orthorhombic ordered In0.5Ga0.5N (space group Pmc2_1, no. 26), mobile holes (h⁺) by HSE06 + spin-orbit coupling → thermopower S with 1e+18 carriers/cm³ at 900 K 726 uV/K, thermopower S with 1e+19 carriers/cm³ at 900 K 528 uV/K, thermopower S with 1e+20 carriers/cm³ at 900 K 336 uV/K, thermopower S with 1e+21 carriers/cm³ at 900 K 172 uV/K
monoclinic Sr2Cu2ZrS5 (space group C2/m, no. 12), at 300 K by r²SCAN → cubic-to-harmonic force ratio in percent at classical thermal displacements 22, 4ph percentage of the scattering rate of heat-carrying modes 14, coherences' conductivity κ_C as a percentage of total lattice thermal conductivity 12
tetragonal Zr4NbC5 (space group I4/mmm, no. 139) by r²SCAN → Zr-projected mean phonon frequency 221 1/cm, Nb-projected mean phonon frequency 168 1/cm, C-projected mean phonon frequency 533 1/cm
triclinic MgFe(CO3)2 (space group P-1, no. 2) by r2SCAN+U → total magnetic moment per atom 0.00 μ_B/atom
rhombohedral As2Se3 (space group R-3m, no. 166) by HSE06 + spin-orbit coupling → thermopower S (undoped, T = 600 K) -186 uV/K, thermopower S (undoped, T = 900 K) -130 uV/K
orthorhombic Ag2HgSnTe2Se2 (space group Fmm2, no. 42) by r2SCAN+rVV10 → d_NN(Sn–Se) 2.58 Å, d_NN(Ag–Se) 2.62 Å, d_NN(Hg–Se) 2.74 Å, d_NN(Ag–Te) 2.76 Å
SrC2-II (space group C2/c), electrons by HSE06 + spin-orbit coupling → maximum power factor divided by relaxation time at room temperature 3.8 ×10¹⁰ W/(m K² s), maximum power factor divided by relaxation time at 600 K 11 ×10¹⁰ W/(m K² s), maximum power factor divided by relaxation time at 900 K 20 ×10¹⁰ W/(m K² s)
ScAlTe3 (space group Ama2) by r2SCAN+rVV10 → formation energy relative to the convex hull 18 meV per atom, cohesive energy E_c 4.06 eV/atom, ρ_calc 4.52 g/cm^3, heat of formation with spin-orbit effects included -0.956 eV/atom
monoclinic Mg3Ta2O8 (space group C2/c, no. 15) by r²SCAN → max. phonon frequency 851 1/cm, highest LO phonon frequency at Γ 841 1/cm, centroid of the phonon DOS 391 1/cm, Debye temperature θ_D from the average phonon frequency 751 K, width of the largest phonon bandgap 0 1/cm, phonon zero-point energy E_ZP 72.8 meV per atom
tetragonal Zn2PtO4 (space group P4_322, no. 95) by r²SCAN (remark: signs depend on the cell's orientation) → piezoelectric tensor component e14 0.02 C/m2
koettigite (Zn3(AsO4)2·8H2O), mobile holes (h⁺) by r2SCAN + spin-orbit coupling (remark: The holes are so heavy that they may hop rather than move in bands, which the calculation assumes) → thermopower S with 1e+18 carriers/cm³ at room temperature 722 uV/K, thermopower S with 1e+19 carriers/cm³ at room temperature 524 uV/K, thermopower S with 1e+20 carriers/cm³ at room temperature 326 uV/K, thermopower S with 1e+21 carriers/cm³ at room temperature 132 uV/K
Al5C3N (space group P63mc), electrons by HSE06 + spin-orbit coupling → thermopower S with 1e+18 carriers/cm³ at 600 K -574 uV/K, thermopower S with 1e+19 carriers/cm³ at 600 K -377 uV/K, thermopower S with 1e+20 carriers/cm³ at 600 K -191 uV/K, thermopower S with 1e+21 carriers/cm³ at 600 K -51 uV/K
rhombohedral double perovskite Ba2BiTaO6, mobile holes (h⁺) by HSE06 + spin-orbit coupling → thermopower S with 1e+18 carriers/cm³ at room temperature 484 uV/K, thermopower S with 1e+19 carriers/cm³ at room temperature 292 uV/K, thermopower S with 1e+20 carriers/cm³ at room temperature 127 uV/K, thermopower S with 1e+21 carriers/cm³ at room temperature 39 uV/K
K5AuO2I2 (space group Pbam) by r2SCAN+rVV10 → r.m.s. amplitude of vibration of potassium parallel to the a axis at 298 K 0.140 Å, √⟨u_b²⟩ of K at 298 K 0.138 Å, r.m.s. amplitude of thermal vibration of K along the c-axis at T = 298 K 0.134 Å, r.m.s. amplitude of vibration of gold parallel to the a axis at 298 K 0.109 Å, √⟨u_b²⟩ of Au at 298 K 0.102 Å, r.m.s. amplitude of thermal vibration of Au along the c-axis at T = 298 K 0.102 Å
orthorhombic BaZnZr2N4 (space group Cmcm, no. 63), electron transport by HSE06 + spin-orbit coupling → maximum power factor divided by relaxation time at room temperature 3.5 ×10¹⁰ W/(m K² s), maximum power factor divided by relaxation time at 600 K 10 ×10¹⁰ W/(m K² s), maximum power factor divided by relaxation time at 900 K 18 ×10¹⁰ W/(m K² s)
tetragonal CoMnCrO4 (space group P4_122, no. 91) by r2SCAN+U → one-dimensional rms displacement of Co atoms at 0 K 0.033 Å, one-dimensional rms displacement of Mn atoms at 0 K 0.041 Å, one-dimensional rms displacement of Cr atoms at 0 K 0.036 Å, one-dimensional rms displacement of O atoms at 0 K 0.050 Å